- substrate-free ZrO₂ film with a thickness of 3 cation layers, cut parallel to the (111) plane of the polar Pca21 crystal, P ∥ c, 4 H₂O(ads) per face, 46 Å² cell: HSE06 on r²SCAN+rVV10 geometries (remark: not checked against measurements; some molecules are loosely bound and turn easily; sensitive to the arrangement of H; the k-mesh can miss a band edge) ionisation potential at the positive polar surface 5.94 eV, ionization energy of the negative polar surface 6.54 eV, electron affinity E_vac − EC on the side with positive bound polarization charge 0.96 eV, electron affinity of the negative polar surface 1.55 eV, calculated electronic band gap (counting any surface states) 4.99 eV
- freestanding (100)-oriented nonpolar Pbcn Hf₀.₅Zr₀.₅O₂ thin film with a thickness of 6 cation layers, (hkl) in the 4.9 × 5.7 × 5.2 Å cell setting, Hf/Zr ordered in alternate planes, in-plane εxx = εyy = +3%, no adsorbates: r²SCAN+rVV10 (remark: not checked against measurements; the k-mesh can miss a band edge) two-surface average ionization energy (IE) 7.77 eV, electron affinity E_vac − EC (avg. of both sides) 3.19 eV, calculated electronic band gap (counting any surface states) 4.58 eV